| formula | space group | case | method | remark | result |
|---|---|---|---|---|---|
| dissociation step *IrCl(CO)3 → *IrCl(CO)2 + *CO on Al/Ir(111) with 11.6 Al atoms per nm² already on the surface | - | 1.03 nm² of surface per periodic cell | harmonic transition-state theory on rev-vdW-DF2 | this method missed its lab check on clean surfaces' barriers; the search may have missed a lower arrangement of the layer; the path may rise further; only an estimate, as no saddle converged; may be too fast, as any rise to the separated fragments isn't counted; further bonds break past the saddle | log10 of the reaction probability per gas-surface collision at 300 °C -5.9 |
| bare (0001) face of Ru | - | one impact of a neutral 75 eV Ar atom, incident perpendicular to a 0 K slab, targeted 0.1 Å from the uppermost Ru atom, undeflected path passing 0.10 Å from a top Ru atom and 1.48 Å from one 2.0 Å below the top | PBEsol on r²SCAN geometries | not checked against measurements; not converged with the k-mesh; one trajectory, not a mean | lasting change in total energy on going from the undisturbed target and free incident particle to the relaxed target plus any departed particles at rest 6.50 eV |
| monoclinic HfO2 | P21/c | C on O's site next to Lu on Hf's site, charge +2, spin 1/2, on the O site with 3 Hf at a mean 2.08 Å, about C1 symmetry, nucleus: Hf with 6 O at 2.03 to 2.28 Å and 1 C at 2.50 Å, 2.5 Å from the atom with the most spin | HSE06 | the isotropic part lacks core polarization | isotropic component of the ¹⁷⁷Hf hyperfine tensor 63.5 MHz; ¹⁷⁷Hf anisotropic hyperfine parameter b (A∥ = a + 2b) 6.59 MHz |
| free-OH-terminated a-SiO2, reconstructed, then dosed with HCl at 0.7 nm⁻² | - | recoil ejection of Cl from the surface, Cl atom 0.33 Å below the topmost atom, with 1 Cl-Si bond to the surface, recoil along the outward surface normal, 1.45 nm² cell, 0 K | RPBE on r²SCAN geometries | not checked against measurements; a learned potential made the glass | frozen-geometry removal energy E_rem of neutral Cl 4.74 eV |
| wurtzite GaN | P63mc | Mg on Ga's site next to Zn on Ga's site, net spin 1 μB at charge -1 and 0 μB at charge -2 | DD-r²SCAN | the pair isn't bound at some charges; from an extrapolated curve; such barriers missed their lab check, and real ones can be far lower | Eb,p (classical, CC diagram, q = -2 before capture) 0.63 eV |
| interstitial F at the Al-terminated θ-CuAl2(001)/N-terminated WC-type TaN(0001) coincidence interface | - | Γ = 1/1.08 atoms/nm², 3:15 interface supercell, twisted by 15°, TaN lattice strained 0.1% and -3.7% | RPBE | not checked against measurements; an idealized interface, with no sites tried inside the TaN; it's nearly two separate defects in one place | lowest segregation energy relative to an interstitial site in bulk CuAl2 (negative = favored) -0.83 eV |
| bimolecular gas-phase abstraction step CH3 + Zn(C2H5)2 → CH4 + Zn(C2H4)(C2H5) | - | - | ωB97M-V//ωB97X-D3(BJ) | - | κ_Eckart (highest TS, 100 °C) 7.6; κ_Eckart (highest TS, 200 °C) 3.2; κ_Eckart (highest TS, 300 °C) 2.2; κ_Eckart (highest TS, 400 °C) 1.8 |
| hydroxylated monoclinic ZrO2 (-111) facet with 4.5 μ-OH groups per nm² | - | N atom (bonded to 2 H and C, and to Zr of the surface; donating an H bond to O) of intact adsorbed BuNH2, surface concentration Γ = 0.75 nm⁻² | r²SCAN ΔSCF on r²SCAN+rVV10 geometries | its lab check passed, but had no case like this; a bond of the surface opens | EB(N 1s) (adsorbate-free surface E_vac = 0, calibrated to one experimental line) 404.10 eV |
| amorphous oxide with a metal composition of In:Ga:Zn = 1:4:1 | - | Ga atom (bonded to 4 O at 1.81 to 1.87 Å), undefected host, quenched structure no. 3 | LAK on r²SCAN geometries | such values missed their lab check; a learned potential made the glass; the sign means little, as η is near 1 | ⁷¹Ga C_Q -11.1 MHz |
| Ge | - | substitutional chromium atom (CrGe), at the measured lattice, charge 0, spin 1, about Td symmetry, nucleus: Ge with 4 Ge at 2.44 to 2.45 Å, 4.01 Å from the atom with the most spin, mean of 12 alike | r²SCAN on HSE06 geometries | may be spin-contaminated | spin density integrated over the atom's Voronoi cell -0.011 electrons |
| β-Si3N4(0001) with 6.0 NH2 and 6.0 NH per nm² | - | band of the bend of NH bonded to two Si (mixed with the wag of CH2 bonded to C and Si; one mode per cell) at the reacting site after the step N-H* + Si(nPr)(OMe)3 → N-Si(nPr)(OMe)2* + MeOH, 1.5 nm² cell | PBEsol | such values missed their lab check in r2SCAN+rVV10; the product may have lower forms | ω_harm 1194 cm^-1 |
| amorphous InZnO_x (In/Zn = 1/3) | - | O atom (bonded to 4 Zn; 3.16 Å from the defect) at an O vacancy with one H 4.1 Å away (charge -1; as H on metal; the missing O was bonded to 1 In and 3 Zn; the metals nearest to the vacant site are In at 1.4 Å, Zn at 1.8 Å, Zn at 2.1 Å, Zn at 2.7 Å and Zn at 3.3 Å) | r²SCAN | not checked against measurements; a learned potential made the glass; it may ionize in a larger cell; metals trap two of the electrons, and in HSE06 such forms are almost never as stable as charge +1; without the cell's charged background, about 0.2 eV higher per unit of positive charge; with the core hole its sign may differ | O 1s binding energy shift in the initial-state approximation, relative to the O mean in the pristine film -0.21 eV; initial-state oxygen 1s core-electron binding energy minus that of the same atom without the defect 0.10 eV |
| bixbyite In2O3 | - | aluminum-on-indium substitution next to a zinc-on-indium substitution (AlIn–ZnIn), charge 0, spin 1/2, on the In site with 6 O at a mean 2.18 Å and the In site with 6 O at a mean 2.19 Å, about C1 symmetry, nucleus: O with 1 Al at 1.99 Å and 2 In at 2.24 to 2.35 Å, with the most spin | r²SCAN on HSE06 geometries | a lower, rearranged state exists | ¹⁷O quadrupole coupling constant -10.8 MHz; spin density integrated over the atom's Voronoi cell 0.704 electrons |
| MgO | - | fluorine-on-oxygen substitution next to the magnesium vacancy (FO–VMg), charge +2, spin 3/2, about C2v symmetry, nucleus: O with 5 Mg at 2.06 to 2.08 Å, 3.01 Å from the atom with the most spin, mean of 2 alike | DD-PBE0 on HSE06 geometries | HSE06, which gave the structure, may spread the hole too far | isotropic ¹⁷O HFCC -6.62 MHz; axial component of the ¹⁷O hyperfine tensor, (A∥ − A_iso)/2 -5.58 MHz; ¹⁷O quadrupole coupling constant -1.24 MHz; spin density integrated over the atom's Voronoi cell 0.125 electrons |
| freestanding 1LG | - | one impact of a neutral 25 eV F atom, incidence: normal, impact parameters: 1.10 Å and 1.11 Å (two first-layer C atoms), slab temperature: 0 K, depth origin: topmost host atom, positive downward | r²SCAN molecular dynamics | one trajectory, not a mean | depth coordinate of the projectile at time 0.6 fs -2.76 Å; depth coordinate of the projectile at time 4.4 fs -2.13 Å; depth coordinate of the projectile at time 8.2 fs -1.51 Å; depth coordinate of the projectile at time 12.9 fs -0.84 Å; depth coordinate of the projectile at time 14.8 fs -0.62 Å; depth coordinate of the projectile at time 21.4 fs -0.19 Å |
| alpha-Al2O3 | - | osmium-on-aluminum substitution (OsAl), charge-state-specific ground-state geometry | r²SCAN | the supercell may bias an open shell's anisotropy; not checked against measurements | lowest principal value of the defect elastic dipole, q = +1, Fermi energy at the valence-band maximum (expansion positive) 7.9 eV; intermediate principal value of the force dipole tensor (elastic dipole, positive for dilation of the crystal) in the +1 charge state, EF at the valence band top 10.6 eV; maximum eigenvalue of the elastic dipole tensor Pij for q = +1 and EF = E_VBM (positive = expansive) 17.0 eV |
| gaseous GeCl3(NEtMe) | - | name: trichloro(ethylmethylamino)germane | binary-encounter-Bethe (BEB) theory on G0W0 levels//ωB97X-D3(BJ) | not checked against measurements | electron-impact TICS at 70 eV 24.0 Å²; electron-impact TICS at 100 eV 23.1 Å²; electron-impact TICS at 200 eV 18.0 Å²; electron-impact TICS at 500 eV 10.4 Å²; electron-impact TICS at 1000 eV 6.22 Å² |
| Cu(111) (clean surface) | - | C atom (in CO; bonded to O, and to 3 Cu of the surface; one of 2 alike) of the adsorbed product of the step W(CO)5* → W(CO)4* + CO* (earlier: W(CO)6 dissociates at its bond to CO), surface concentration Γ = 1.14 nm⁻² | RPBE ΔSCF on r²SCAN+rVV10 geometries | its lab check passed, but had no case like this; the product may have lower forms | BE(C 1s) relative to the Fermi edge with single-line experimental calibration 285.53 eV |
| FE Hf0.5Zr0.5O2(111) (Pca2_1) between (111)-oriented platinum plates with no voltage across them | - | 6 cation planes thick, ordered alloy, fcc Pt strained to fit the film, abrupt single-domain model, polarization counted from cubic fluorite, with 1/2 O removed and 1/2 N added for each outermost cation at its top interface, polarized toward the top interface | PBEsol with a finer k-mesh on r²SCAN+rVV10 geometries | not checked against measurements; an electrode reconstructed; an energy is sensitive to the k-mesh; an electrode reconstructed in the reference capacitor; includes any change in the interface's reconstruction | energy change from the stoichiometric interface (relative to O2 and N2 at 0 K, uncorrected) 3.14 eV per O replaced |
| 4H-SiC(0001), with one OH on each top Si atom | - | reaction O-H* + Si2Cl6 → O-Si(SiCl3)Cl2* + HCl (first ligand exchange; SiCl3 = trichlorosilyl), 0.98 nm² cell | HSE06-D3(BJ)//r²SCAN+rVV10 | on the hexagonally stacked one of this polytype's two terraces | calculated thin-slab Eg including surface states prior to reaction 3.38 eV; E_HOMO − E_vac of the slab before the reaction step -6.31 eV; lowest unoccupied orbital energy of the unreacted slab on the vacuum scale -2.92 eV; calculated energy gap of the reacted thin slab including surface states once any gaseous product has left 3.38 eV; highest occupied level of the slab relative to the vacuum level after the reaction and removal of any gaseous product -6.96 eV; vacuum-referenced LUMO level of the slab after the step and desorption of any gaseous product -3.58 eV |
| GaAs(110) clean surface | - | reaction As(CH3)3(g) → As(CH3)2* + CH3* (dissociative adsorption; As(CH3)2 goes to the As atom and CH3 to the Ga atom) at two bonded surface atoms (bare Ga and bare As), cell cross-section 1.35 nm² parallel to the surface | r²SCAN+rVV10 | - | r(As-As), bond formed, in the product geometry 2.45 Å; C-Ga bond length of the newly formed bond in the product 1.98 Å |
| a-GeO2 | - | reaction Ge-O + HBr → Ge-Br + H-O of one molecule with one Ge-O bond, attack at the Ge of one GeO4 unit, 1.75 Å bond taken as typical, leaving O shared by 2 Ge with a bridging angle of 135° | r²SCAN+rVV10 | a learned potential made the glass; the attacked bond doesn't fully break | ZPE correction to the reaction energy (from the gas-phase molecule and pristine glass) 0.15 eV |
| MgF2(110) | - | ligand transfer F* + Sn(acac)2 → acac* + SnF(acac), which hands acac to a top Mg atom (originally bonded to 5 F), 1.58 nm² cell | r²SCAN+rVV10 | this method missed its lab check on barriers; a lower path may exist; a more strongly bound state lies off this path; the saddle may be that of another motion | overall barrier including desorption (largest rise from any state to a later one) 1.28 eV |
| H2O on Cl/Mo(110) at an Cl precoverage of 5.3 atoms/nm² | - | 1.12 nm² of surface per periodic cell | rev-vdW-DF2 | - | closest O(ads)–Mo(surf) contact 2.27 Å; intramolecular O–H bond length of the adsorbed species 0.98 Å |
| Si(110) surface with each topmost Si atom bonded to one H atom | - | etch step (*Si)(*SiH)2Si(OH) + H2O(g) + NH3(g) → (*SiH)2Si(OH)2 + *SiH + NH3(g) (H2O breaking the Si-Si back bond, with NH3 as the proton's relay), computational cell spanning 1.25 nm² in the surface plane | HSE06-D3(BJ)//r²SCAN+rVV10 | its k-points omit Γ, so the gap may be too wide | calculated Eg of the thin slab before reaction, surface states included 2.51 eV; E_HOMO − E_vac of the slab before reaction -5.63 eV; slab conduction band minimum (CBM) including surface states, relative to vacuum, before reaction -3.12 eV; calculated thin-slab E_gap incl. surface states after reaction and desorption of any volatile product 2.54 eV; highest occupied energy level of the slab relative to vacuum after the reaction step and removal of any gaseous product -5.45 eV; vacuum-referenced energy of the slab's lowest unoccupied state after reaction and desorption of any volatile product -2.91 eV |
| unmodified tungsten (110) | - | ordered monolayer of the sulfonic acid C18H38O3S (R-SO3H → RSO3* + ½ H2, R = octadecyl) | BEEF-vdW on rev-vdW-DF2 geometries | this kind of calculation missed its lab check | surface coverage that minimizes the energy per molecule (out of 3.54, 4.04 and 4.72) 4.72 molecules/nm² |
| [MoOF(OH)3(H2O)]⁻ anion in water | - | distorted Oh, 2S+1 = 2 | ωB97M-V/SMD//B3LYP-D4 with no outer waters | - | integrated spin density on Mo 0.97 |
| the reaction SiOC(CH3)(CHC(CH3)(O))* → acac* + Si* on Pt(111) | - | acac: acetylacetonate | harmonic transition-state theory on r²SCAN+rVV10//rev-vdW-DF2 | the same calculation in rev-vdW-DF2 missed its lab check on barriers | log10 k_fwd (s⁻¹) at 200 °C 1.3; log10 k_fwd (s⁻¹) at 300 °C 3.5; log10 k_fwd (s⁻¹) at 400 °C 5.1; base-10 logarithm of the per-site reverse rate constant in s⁻¹ at 300 °C and unit coverages 10.1 |
| ZrSi2 | Cmcm | Sn on Zr's site, rich limits set by the pure elements or spontaneous vacancies, ignoring other compounds | r²SCAN | not checked against measurements | solution energy of Sn under Zr-rich conditions, relative to bulk Sn 4.82 eV; solution energy of Sn under Si-rich conditions, relative to bulk Sn 3.23 eV |
| a Si vacancy near the interface of HfO2 on Si(001) | - | 3.0 Å into the Si from interface 2, the lower (001) face of Si against HfO2, at a site bonded to 4 Si, Fermi level at the VBM of Si, against Si | HISS | one site in one model; a nearby site is lower; a lower state of another sort isn't counted; not converged with the cell's size; not checked against measurements | formation energy of the +1 charge state 3.59 eV |
| amorphous GaZnO_x (Ga/Zn = 5/1) | - | Zn atom (bonded to 4 O; 3.93 Å from the defect) at an O vacancy (charge 0; the missing O was bonded to 3 Ga; nearest metals Ga at 1.5 Å, Ga at 1.6 Å, Ga at 2.1 Å, Ga at 3.6 Å and Ga at 3.7 Å) | LAK on r²SCAN geometries | such values missed their lab check; a learned potential made the glass | C_Q (e²qQ/h) of ⁶⁷Zn 44.4 MHz |
| H/InN(0001) | - | reaction NH2(g) + H* → NH3(g) (abstraction by a radical) at a surface In atom, H on 3 of every 4 surface atoms, 1.30 nm² slab cell | RPBE//r²SCAN+rVV10 | r2SCAN+rVV10 missed its lab check on barriers; its electronic state is in doubt; no saddle was found | overall energy barrier including desorption (largest rise from any state to a later one) 0.88 eV |